PdCu₃As₂ [P4̄m2, tetragonal], (001) slab, t_film = 17.7 Å / DFT-LDA / WF: 5.02 eV
RuCS [Pmn2₁, orthorhombic], (100) slab, t_film = 7.1 Å / DFT (PBE) / WF: 4.69 eV
ordered Zr₀.₅Ti₀.₅SeTe [Pm, monoclinic], atomically thin sheet, thickness of 2 layers / PBE+D3(BJ) (remark: doubtful) / WF: 5.03 eV
TiAl₄ [Immm, orthorhombic], (001) slab, t_film = 7.0 Å / WC / WF: 4.60 eV
BaMg₂Pb₂ [P4/nmm, tetragonal], (100) slab, t_film = 4.9 Å / DFT (PBE) / WF: 3.30 eV
InGa₂B₂P₅ [I4̄m2, tetragonal], (100) slab, t_film = 7.2 Å / DFT (PBEsol) / WF: 4.75 eV
Cs, (110) slab, thickness ~8 Å, Rb replacing the outermost Cs atoms / r2SCAN+D3(BJ) / WF: 2.22 eV
MgAl2, (11-20) film, about 7 Å thick ({110} on the underlying cubic axes), with Cd for the outermost Al / DFT-LDA / WF: 3.91 eV
TiWCP [R3m, rhombohedral], (112̄0) slab, t_film = 9.4 Å / rVV10 / WF: 4.55 eV
LiAg₂Ga [Fm3̄m, cubic], (110) slab, t_film = 6.8 Å / DFT (PBEsol) / WF: 4.25 eV
HfTaN₂ [P6̄m2, hexagonal], (112̄0) slab, t_film = 4.5 Å / DFT-LDA / WF: 4.19 eV
Si₂CGe [P3m1, trigonal], (112̄0) slab, t_film = 5.2 Å / DFT (PBE) / WF: 4.93 eV
Ru₂CoNi₃Al₆ [Cmmm, orthorhombic], (010) slab, t_film = 6.2 Å / r2SCAN+rVV10 / WF: 4.97 eV
Co₂ZrSi₂ [I4/mmm, tetragonal], (100) slab, t_film = 7.4 Å / vdW-DF2 / WF: 4.37 eV
alpha-WSi₂, (001) slab, t_film = 7.8 Å / PW91 / WF: 4.54 eV; vs measured: WSi2 (I4/mmm): work function 4.7 eV (approximate mid-value of reported values)
ZrNb₂ [Fmmm, orthorhombic], (010) slab, t_film = 4.9 Å / PW91 / WF: 4.39 eV